Relaxed structures from a DFT study of an ordered monolayer of the amine C6H7N (R-NH2 → RNH2*, R = phenyl) on bare Ta(110)

They can include metastable forms, forms that only their symmetry keeps from distorting, and reference structures, such as a clean host or a free molecule. Many lattices were held, and may come from another functional. Learned potentials proposed many of the starting structures, and made any amorphous part.

A slab (12 C, 14 H, 2 N and 20 Ta atoms), relaxed in rev-vdW-DF2 with the first 10 atoms held:
48
Lattice="-6.6556 2.6893 0 -0.9508 -5.3786 0 0 0 30" pbc="T T F"
Ta -2.852 -4.034 1
Ta -6.656 -1.345 1
Ta -3.803 -1.345 1
Ta -0.951 -1.345 1
Ta -4.754 1.345 1
Ta -4.754 -2.689 3.329
Ta -1.902 -2.689 3.329
Ta -5.705 0 3.329
Ta -2.852 0 3.329
Ta 0 0 3.329
Ta -6.644 -1.336 5.646
Ta -0.949 -1.343 5.645
Ta -2.857 -4.045 5.657
Ta -3.804 -1.336 5.667
Ta -4.753 1.332 5.677
Ta -7.539 -2.69 7.825
Ta -1.903 -2.694 7.847
Ta -4.721 -2.698 7.869
Ta -5.736 -0.04 8.134
Ta -2.848 0.026 8.053
H -2.47 -4.694 10.113
H -4.767 -0.847 10.325
N -5.427 -0.054 10.457
N -2.218 0.018 10.515
H -4.844 0.789 10.543
H -1.774 -0.909 10.558
H -7.03 -2.129 11.088
H -3.89 -2.875 11.186
C -6.186 -0.235 11.663
C -2.659 0.454 11.795
C -6.941 -1.384 11.888
C -3.932 -3.582 12.026
H -5.468 1.601 12.495
H -2.431 -1.497 12.679
C -6.075 0.719 12.673
C -2.719 -0.459 12.854
C -0.871 -4.266 13.14
H -1.451 -5.162 13.323
C -4.28 -3.166 13.313
H -4.56 -2.126 13.482
C -6.655 0.517 13.923
C -3.06 -0.034 14.137
C -0.728 -3.333 14.166
C -3.355 1.309 14.376
H -6.52 1.266 14.707
H -3.079 -0.761 14.954
H -1.193 -3.514 15.138
H -4.58 -3.732 15.378

A slab (12 C, 14 H, 2 N and 20 Ta atoms), relaxed in rev-vdW-DF2 with the first 10 atoms held:
48
Lattice="6.6556 5.3786 0 -3.8032 2.6893 0 0 0 30" pbc="T T F"
Ta -1.902 1.345 1
Ta 0.951 1.345 1
Ta 0 4.034 1
Ta 2.852 4.034 1
Ta 1.902 6.723 1
Ta 0 0 3.329
Ta -0.951 2.689 3.329
Ta 1.902 2.689 3.329
Ta 0.951 5.379 3.329
Ta 3.803 5.379 3.329
Ta -1.9 1.345 5.631
Ta 0.94 1.328 5.643
Ta 2.856 4.037 5.636
Ta 0.014 4.051 5.648
Ta 1.899 6.721 5.705
Ta -0.946 2.718 7.834
Ta 1.907 2.683 7.827
Ta 3.801 5.391 7.838
Ta 6.636 5.387 8.118
Ta 0.954 5.343 8.191
H -2.604 3.46 10.069
H 1.857 3.004 10.287
N 0.243 0.526 10.46
N 1.003 5.533 10.53
H 1.728 6.274 10.543
H -0.235 1.432 10.561
H 3.917 3.335 10.724
H 3.958 6.099 10.85
C 1.746 3.315 11.337
C 1.272 4.596 11.61
C -3.456 2.546 11.719
C 3.696 6.619 11.784
H -1.354 4.14 12.146
C 2.064 2.445 12.378
C 0.008 0.52 12.905
H -0.376 1.538 12.855
C 1.098 4.979 12.939
C 3.833 6.003 13.025
H 4.185 4.977 13.064
H 0.758 5.985 13.169
C 1.879 2.83 13.707
C 1.378 4.097 13.985
C -3.626 2.592 14.143
C 3.526 6.67 14.21
H 2.12 2.135 14.515
H 1.232 4.424 15.018
H -0.089 0.445 15.054
H 3.648 6.166 15.172

A slab (12 C, 14 H, 2 N and 20 Ta atoms), relaxed in rev-vdW-DF2 with the first 10 atoms held:
48
Lattice="-6.6556 2.6893 0 -0.9508 -5.3786 0 0 0 30" pbc="T T F"
Ta -2.852 -4.034 1
Ta -6.656 -1.345 1
Ta -3.803 -1.345 1
Ta -0.951 -1.345 1
Ta -4.754 1.345 1
Ta -4.754 -2.689 3.329
Ta -1.902 -2.689 3.329
Ta -5.705 0 3.329
Ta -2.852 0 3.329
Ta 0 0 3.329
Ta -2.856 -4.036 5.654
Ta -6.66 -1.353 5.654
Ta -3.798 -1.336 5.667
Ta -0.953 -1.345 5.66
Ta -4.748 1.345 5.652
Ta -4.742 -2.68 7.883
Ta -1.926 -2.708 7.875
Ta -5.7 -0.006 7.873
Ta -0.004 -0.021 7.906
Ta -2.841 0.038 8.103
N -2.967 -0.174 10.444
H -3.031 -1.204 10.479
H -3.908 0.197 10.642
H -0.628 -1.299 11.064
C -2.009 0.332 11.384
C -0.836 -0.386 11.632
H -4.159 -3.323 11.874
C -3.225 -3.859 12.075
C -7.559 -2.628 12.616
H -5.702 2.175 12.821
H -4.089 -1.013 12.896
H -5.694 -0.525 12.997
C -2.35 -3.435 13.074
N -4.726 -0.28 13.203
C -1.198 -4.173 13.362
H -2.592 -2.558 13.679
H -7.221 -1.201 14.207
H -2.407 -0.441 14.508
C -4.483 0.172 14.51
H -6.486 0.942 14.821
C -3.203 0.049 15.077
C -5.485 0.83 15.246
C -2.933 0.577 16.338
C -5.204 1.356 16.507
H -1.928 0.476 16.756
C -3.928 1.238 17.063
H -5.996 1.863 17.062
H -4.663 -3.724 18.048

A slab (12 C, 14 H, 2 N and 24 Ta atoms), relaxed in rev-vdW-DF2 with the first 12 atoms held:
52
Lattice="-8.5573 0 0 -0.9508 -5.3786 0 0 0 30" pbc="T T F"
Ta -8.557 -4.034 1
Ta -5.705 -4.034 1
Ta -2.852 -4.034 1
Ta -6.656 -1.345 1
Ta -3.803 -1.345 1
Ta -0.951 -1.345 1
Ta -7.607 -2.689 3.329
Ta -4.754 -2.689 3.329
Ta -1.902 -2.689 3.329
Ta -5.705 0 3.329
Ta -2.852 0 3.329
Ta 0 0 3.329
Ta -8.557 -4.035 5.661
Ta -5.715 -4.041 5.672
Ta -2.843 -4.025 5.653
Ta -0.954 -1.362 5.677
Ta -6.653 -1.328 5.658
Ta -3.803 -1.344 5.654
Ta -4.752 -2.676 7.844
Ta -2.81 -0.002 7.831
Ta -7.592 -2.674 7.866
Ta -8.536 -0.017 7.879
Ta -6.675 -5.354 8.116
Ta -1.932 -2.751 8.126
H -5.288 -4.689 10.264
N -6.143 -5.249 10.462
H -0.775 -2.856 10.53
N -1.787 -2.656 10.486
H -1.905 -1.642 10.622
H -4.905 -0.846 10.607
H -7.018 -2.743 10.741
H -1.266 -5.17 11.211
C -2.489 -3.41 11.477
C -6.853 -4.727 11.589
C -7.249 -3.386 11.605
C -2.099 -4.723 11.767
H -3.796 -1.782 11.999
C -3.535 -2.824 12.195
C -7.895 -2.872 12.73
H -8.183 -1.82 12.735
H -5.83 -1.195 12.697
C -6.154 -0.153 12.703
C -1.792 -0.04 12.792
H -1.477 -1.055 13.044
C -4.185 -3.534 13.207
C -3.789 -4.835 13.512
C -7.754 -5.01 13.824
C -8.154 -3.673 13.844
H -5.002 -3.067 13.765
H -3.338 -0.014 14.307
H -8.672 -3.262 14.714
H -6.995 -0.278 14.684

A slab (12 C, 14 H, 2 N and 24 Ta atoms), relaxed in rev-vdW-DF2 with the first 12 atoms held:
52
Lattice="0 8.0679 0 -5.7048 0 0 0 0 30" pbc="T T F"
Ta -4.754 1.345 1
Ta -1.902 1.345 1
Ta -2.852 4.034 1
Ta 0 4.034 1
Ta -3.803 6.723 1
Ta -0.951 6.723 1
Ta -2.852 0 3.329
Ta 0 0 3.329
Ta -3.803 2.689 3.329
Ta -0.951 2.689 3.329
Ta -4.754 5.379 3.329
Ta -1.902 5.379 3.329
Ta -1.884 1.341 5.633
Ta -0.016 4.037 5.638
Ta -3.805 6.725 5.647
Ta -4.748 1.341 5.68
Ta -2.858 4.046 5.664
Ta -0.953 6.716 5.724
Ta -4.813 5.405 7.842
Ta -2.775 8.042 7.839
Ta -3.785 2.72 7.851
Ta -0.946 2.675 7.873
Ta -5.701 0.006 8.161
Ta -1.967 5.349 8.203
H -4.71 1.1 10.157
H -4.108 3.89 10.442
H -1.15 4.426 10.441
N -5.168 0.209 10.48
N -1.781 5.25 10.545
H -4.397 7.609 10.632
H -1.832 1.442 10.717
H -1.166 6.042 10.773
C -3.877 4.278 11.445
C -2.715 5.032 11.634
C -0.198 0.425 11.699
C -1.413 1.123 11.681
H -5.631 3.421 12.371
C -4.732 4.029 12.522
C -2.067 1.403 12.884
H -3.005 1.963 12.868
C -2.424 5.55 12.902
H -4.416 7.514 12.926
C -5.367 8.055 12.916
H -1.515 6.139 13.052
C -4.44 4.538 13.79
C -3.284 5.302 13.974
C -0.33 0.257 14.112
C -1.531 0.973 14.101
H -5.114 4.339 14.628
H -2.05 1.194 15.037
H -3.044 5.712 14.959
H -5.606 7.979 15.056

A slab (12 C, 14 H, 2 N and 24 Ta atoms), relaxed in rev-vdW-DF2 with the first 12 atoms held:
52
Lattice="5.7048 8.0679 0 -3.8032 2.6893 0 0 0 30" pbc="T T F"
Ta -1.902 1.345 1
Ta 0.951 1.345 1
Ta 0 4.034 1
Ta 2.852 4.034 1
Ta 1.902 6.723 1
Ta 4.754 6.723 1
Ta 0 0 3.329
Ta -0.951 2.689 3.329
Ta 1.902 2.689 3.329
Ta 0.951 5.379 3.329
Ta 3.803 5.379 3.329
Ta 2.852 8.068 3.329
Ta -2.845 4.041 5.639
Ta 1.906 6.737 5.644
Ta 3.797 9.402 5.65
Ta -0.001 4.032 5.651
Ta 2.841 4.024 5.651
Ta 4.755 6.727 5.65
Ta 0.935 5.421 7.847
Ta 3.765 5.395 7.846
Ta -0.001 0.037 7.855
Ta -0.975 2.682 7.86
Ta -1.895 5.343 8.107
Ta 2.866 8.056 8.116
H 1.96 4.03 10.303
N 1.676 3.042 10.44
H 1.562 7.93 10.414
N 2.514 8.333 10.449
H 0.651 3.037 10.539
H 2.394 9.356 10.503
H 3.007 5.781 11.09
H 0.444 5.971 11.141
C -1.504 5.168 11.597
C 3.225 7.86 11.602
C 3.374 6.49 11.843
C -0.153 5.41 11.871
H 0.479 1.547 12.278
H -2.108 1.784 12.336
C -2.271 4.426 12.5
C 3.718 8.782 12.528
C 3.976 6.053 13.025
C 0.408 4.949 13.063
H 0.275 7.672 13.214
H 1.459 5.156 13.279
C -1.703 3.968 13.69
C 4.321 8.34 13.706
C -0.365 4.235 13.983
C 4.447 6.975 13.965
H -1.021 1.008 14.429
H -2.319 3.403 14.395
H 0.081 3.883 14.916
H 1.11 9.313 14.888

A slab (12 C, 14 H, 2 N and 24 Ta atoms), relaxed in rev-vdW-DF2 with the first 12 atoms held:
52
Lattice="-4.754 5.3786 0 -3.8032 -5.3786 0 0 0 30" pbc="T T F"
Ta -2.852 -4.034 1
Ta -6.656 -1.345 1
Ta -3.803 -1.345 1
Ta -0.951 -1.345 1
Ta -4.754 1.345 1
Ta -1.902 1.345 1
Ta -4.754 -2.689 3.329
Ta -1.902 -2.689 3.329
Ta -5.705 0 3.329
Ta -2.852 0 3.329
Ta 0 0 3.329
Ta -3.803 2.689 3.329
Ta -2.854 -4.033 5.639
Ta -4.768 1.334 5.636
Ta -1.897 1.36 5.638
Ta -3.814 -1.352 5.652
Ta -6.665 -1.306 5.67
Ta -5.69 4.041 5.66
Ta -2.009 -2.661 7.813
Ta -5.69 0.108 7.903
Ta -2.756 0.084 7.996
Ta -3.875 2.705 8.048
Ta -8.489 0.059 8.078
Ta -4.875 -2.759 8.156
C -3.972 0.977 9.831
C -1.489 0.852 9.96
C -6.408 -2.335 10.211
C -2.778 0.131 10.15
H -4.923 0.488 10.155
C -3.917 2.418 10.213
C -5.161 -3.083 10.313
N -0.304 0.061 10.285
H -6.385 -1.318 10.617
H -5.315 4.505 10.618
H -6.541 1.55 10.84
H -4.674 2.8 10.901
H -3.501 -4.844 10.978
H -2.857 -0.591 10.976
H -4.456 -2.811 11.106
H -2.42 -2.607 11.762
N -6.85 1.802 11.794
H -5.688 -0.52 12.408
C -5.86 1.603 12.789
C -5.317 0.326 12.993
H -5.843 3.667 13.443
C -5.42 2.667 13.592
C -4.323 0.132 13.952
H -3.912 -0.87 14.102
C -4.436 2.463 14.56
C -3.873 1.197 14.737
H -4.099 3.303 15.17
H -3.1 1.039 15.491

A slab (12 C, 14 H, 2 N and 28 Ta atoms), relaxed in rev-vdW-DF2 with the first 14 atoms held:
56
Lattice="8.5572 8.0679 0 -3.8032 2.6893 0 0 0 30" pbc="T T F"
Ta -1.902 1.345 1
Ta 0.951 1.345 1
Ta 0 4.034 1
Ta 2.852 4.034 1
Ta 1.902 6.723 1
Ta 4.754 6.723 1
Ta 3.803 9.412 1
Ta 0 0 3.329
Ta -0.951 2.689 3.329
Ta 1.902 2.689 3.329
Ta 0.951 5.379 3.329
Ta 3.803 5.379 3.329
Ta 2.852 8.068 3.329
Ta 5.705 8.068 3.329
Ta 2.858 4.054 5.592
Ta 1.911 6.721 5.604
Ta 4.782 6.736 5.632
Ta 3.812 9.417 5.638
Ta -1.906 1.348 5.726
Ta 0.912 1.321 5.684
Ta -0.022 4.023 5.706
Ta 1.91 2.763 7.814
Ta 3.813 5.376 7.811
Ta 2.864 8.036 7.816
Ta 1.016 5.444 8.035
Ta 4.737 10.707 7.997
Ta -1.009 2.709 8.084
Ta 5.71 7.942 8.127
H 0.256 0.881 9.836
H 1.767 2.561 9.799
C -1.48 4.202 9.772
C -2.481 3.112 10.011
N 0.714 5.158 10.291
H 4.559 8.37 10.381
N 5.453 7.849 10.459
C -0.3 4.18 10.625
H 0.453 6.102 10.627
H 1.606 4.928 10.745
H 3.354 6.238 10.687
H 6.164 8.522 10.788
C -2.412 2.493 11.329
C 4.154 5.992 11.399
C 5.325 6.76 11.373
C -0.183 3.368 11.731
H 5.256 10.062 11.718
C -1.297 2.569 12.127
H 0.734 3.372 12.329
C 4.015 4.972 12.343
C 6.347 6.493 12.29
H 7.231 7.135 12.307
H 3.082 4.401 12.401
H -1.271 2.055 13.091
C 1.245 7.372 13.242
C 2.411 8.138 13.211
H 3.222 7.933 13.913
H 1.133 6.567 13.971

A slab (12 C, 14 H, 2 N and 28 Ta atoms), relaxed in rev-vdW-DF2 with the first 14 atoms held:
56
Lattice="8.5572 8.0679 0 -3.8032 2.6893 0 0 0 30" pbc="T T F"
Ta -1.902 1.345 1
Ta 0.951 1.345 1
Ta 0 4.034 1
Ta 2.852 4.034 1
Ta 1.902 6.723 1
Ta 4.754 6.723 1
Ta 3.803 9.412 1
Ta 0 0 3.329
Ta -0.951 2.689 3.329
Ta 1.902 2.689 3.329
Ta 0.951 5.379 3.329
Ta 3.803 5.379 3.329
Ta 2.852 8.068 3.329
Ta 5.705 8.068 3.329
Ta 2.856 4.032 5.62
Ta 0.952 1.337 5.655
Ta -1.896 1.35 5.658
Ta -0.009 4.018 5.675
Ta 1.906 6.735 5.676
Ta 4.751 6.728 5.657
Ta 3.796 9.415 5.657
Ta 1.937 2.675 7.854
Ta 0.949 5.37 7.864
Ta 3.787 5.379 7.855
Ta 5.702 8.085 7.867
Ta 4.77 10.734 7.871
Ta -0.955 2.687 8.116
Ta 2.821 8.094 8.101
N 2.864 8.019 10.443
N -0.566 2.465 10.474
H 0.432 2.717 10.521
H -0.625 1.44 10.551
H 3.028 7.007 10.567
H 3.76 8.494 10.617
H 4.233 4.253 10.804
C 5.661 5.788 11.352
C -1.307 3.109 11.513
C 4.446 5.099 11.468
H 5.722 9.66 11.561
H 0.076 4.756 11.668
C -2.477 2.524 12.009
H 6.845 7.45 12.039
C -0.841 4.308 12.063
C 5.9 6.912 12.148
C 3.502 5.521 12.411
H 2.545 4.999 12.475
C 2.281 2.206 13.131
C -3.151 3.12 13.078
C 4.959 7.315 13.099
C 3.76 6.613 13.245
H 8.314 8.024 13.489
C 1.123 1.617 13.644
H 2.675 3.119 13.581
H 5.17 8.181 13.732
H 3.019 6.933 13.98
H 0.594 2.076 14.481

A slab (12 C, 14 H, 2 N and 28 Ta atoms), relaxed in rev-vdW-DF2 with the first 14 atoms held:
56
Lattice="8.5572 8.0679 0 -3.8032 2.6893 0 0 0 30" pbc="T T F"
Ta -1.902 1.345 1
Ta 0.951 1.345 1
Ta 0 4.034 1
Ta 2.852 4.034 1
Ta 1.902 6.723 1
Ta 4.754 6.723 1
Ta 3.803 9.412 1
Ta 0 0 3.329
Ta -0.951 2.689 3.329
Ta 1.902 2.689 3.329
Ta 0.951 5.379 3.329
Ta 3.803 5.379 3.329
Ta 2.852 8.068 3.329
Ta 5.705 8.068 3.329
Ta 2.857 4.057 5.616
Ta 4.756 6.717 5.615
Ta 3.797 9.399 5.618
Ta -1.898 1.348 5.68
Ta 0.938 1.348 5.677
Ta -0.001 4.045 5.715
Ta 1.902 6.719 5.655
Ta 1.919 2.753 7.856
Ta 3.805 5.395 7.868
Ta 5.708 7.999 7.875
Ta 2.861 8.076 7.898
Ta 4.722 10.712 7.921
Ta -0.989 2.691 8.025
Ta 1.005 5.441 8.121
C -1.531 4.078 9.797
H 0.265 0.545 9.897
H 1.654 2.374 9.858
C -2.433 2.898 9.906
N 0.606 5.131 10.396
C -0.344 4.068 10.646
H 5.733 6.622 10.598
H 0.26 6.044 10.746
H 1.485 4.965 10.901
C -2.162 1.925 10.952
H 5.708 9.149 11.071
H 3.584 5.761 11.323
C -0.134 3.102 11.602
N 6.086 6.577 11.563
H 3.302 9.266 11.584
C -1.066 2.031 11.77
H 0.769 3.127 12.219
C 4.117 5.291 12.16
C 5.461 5.653 12.389
H -0.879 1.274 12.536
H 2.419 4.162 12.865
C 3.473 4.404 13.025
C 2.32 7.798 13.506
H 3.365 8.066 13.691
C 0.336 6.545 14.124
C 1.664 6.915 14.358
H -0.177 5.854 14.795
H 2.206 6.498 15.21

A slab (12 C, 14 H, 2 N and 28 Ta atoms), relaxed in rev-vdW-DF2 with the first 14 atoms held:
56
Lattice="0 8.0679 0 -6.6556 2.6893 0 0 0 30" pbc="T T F"
Ta -1.902 1.345 1
Ta -5.705 4.034 1
Ta -2.852 4.034 1
Ta 0 4.034 1
Ta -3.803 6.723 1
Ta -0.951 6.723 1
Ta -4.754 9.412 1
Ta 0 0 3.329
Ta -3.803 2.689 3.329
Ta -0.951 2.689 3.329
Ta -4.754 5.379 3.329
Ta -1.902 5.379 3.329
Ta -5.705 8.068 3.329
Ta -2.852 8.068 3.329
Ta -5.712 4.026 5.628
Ta -2.87 4.004 5.619
Ta -3.802 6.731 5.635
Ta -0.919 6.728 5.637
Ta -4.741 9.413 5.64
Ta -1.886 1.365 5.68
Ta -0.017 4.023 5.682
Ta -0.001 8.024 7.847
Ta -3.79 2.733 7.918
Ta -1.884 5.329 7.937
Ta -4.755 5.457 8
Ta -5.664 8.083 8.024
Ta -0.956 2.611 8.122
Ta -2.866 8.023 8.113
C -3.357 4.692 9.728
C -1.842 6.691 9.907
C -4.307 6.989 9.883
H -3.474 3.633 10.073
C -1.978 5.204 10.069
C -4.546 5.528 10.133
N -5.458 7.83 10.242
H -1.731 1.289 10.314
H -0.881 7.062 10.316
C -2.99 7.589 10.25
N -1.095 2.036 10.649
H -0.127 1.695 10.651
H -6.2 7.31 10.722
H -5.186 8.66 10.778
H -1.467 4.729 10.913
H -5.039 5.26 11.077
H -2.964 8.094 11.231
H -3.604 2.145 11.521
C -1.52 2.564 11.9
C -2.887 2.579 12.223
H -6.189 5.763 12.612
C -0.607 3.109 12.818
C -3.331 3.162 13.407
H -4.401 3.169 13.634
C -1.059 3.689 14.004
C -2.422 3.731 14.303
H -0.332 4.107 14.704
H -2.77 4.189 15.229
